Calculated properties

1. Cu2NI (P-6m2): DFT-PBEsol heat of formation 0.75 eV atom⁻¹
2. ScOI (scandium oxyiodide) (No. 12), -3% (100) biaxial strain: r2SCAN+D3(BJ) direction-averaged hole mass mh (harmonic mean) 0.658 m_e, average in-plane stress (σxx + σyy)/2 (tensile > 0) -5.425 GPa
3. KLaFeCl6 (potassium lanthanum iron chloride) (No. 149): DFT-HSE06 net magnetization 0.44 μB/atom
4. Ti5Sn intermetallic (No. 65): HISS K0 124 GPa